Simulation summary

| formula | symmetry | system | functional | remark | total spin moment per cell [μB] | largest local magnetic moment (spin contribution) [μB] |
|---|---|---|---|---|---|---|
| ordered Ga0.5Al0.5N | P3m1 | Pb incorporated on the Ga sublattice (Pb_Ga) (site 1 of 2), 1 in every 8 substituted | TPSS | doubtful: the moment doesn't fit the electron count, so bands are partly filled on this k-mesh | 0.875 | 0.188 |